First-principles data

compound & symmetry & theory & density [g/cm³] & energy above competing phases [meV/atom] & cohesive energy [eV/atom] \\
\hline
ordered MnSe$_{0.4}$S$_{0.6}$ & C2 & r²SCAN+rVV10 & 3.93 & 14 & 4.21 \\